Calculated properties

Q: What does WC give for monoclinic NaGaAs (space group C2/m, #12) (remark: doubtful: the gap is so narrow that the bands may be crossed or inverted)?
A: The theoretical energy gap is 0.10 eV.

Task: estimate the PET-OMAD-S (machine-learned potential) result for hexagonal BaPd2Al3 (space group P6/mmm, #191).
Answer: V/N 19.6 Å^3/atom

Q: What does r²SCAN+rVV10 give for rhombohedral La2CuAg (space group R3m, #160)?
A: The V/N is 28.9 Å^3/atom.

Q: What does r2SCAN give for cubic Mg2Pt6B (space group Fm-3m, #225)?
A: The lattice constant a is 8.080 angstrom, the mass density is 15.49 g/cm^3 and the ⟨dNN⟩ is 2.253 angstrom.

Task: estimate the HSE06 result for Cu3In (space group Pm-3m).
Answer: E_f -0.02 eV/atom

Q: What does r²SCAN+SOC give for orthorhombic In4GaP4Sb (space group Imm2, #44) (at p = 4.5 GPa)?
A: The theoretical energy gap is 0.63 eV.

Q: What does r2SCAN give for rhombohedral NiWF6 (space group R-3, #148)?
A: The maximum atom-resolved spin moment is 1.683 μB.

Task: estimate the LAK result for tetragonal HfTe4 (space group P4/mcc, #124).
Answer: V/N 34.0 Å^3/atom